Simulation summary

HfNbP (Pnma), no spin by DFT (r2SCAN) → density 10.00 g/cm³, cohesive energy 6.52 eV/atom, states at Fermi level 0.449 per eV per atom
CsRuPt3P2 (P4/nmm) by DFT (r2SCAN) → density 10.13 g/cm³, cohesive energy 4.95 eV/atom, states at Fermi level 0.332 per eV per atom